{"compound": "LiYRhAs", "space_group": "F-43m", "system": "keeping the LiYRhSb lattice", "method": "HSE06 hybrid DFT", "computed band gap [eV]": 0.00}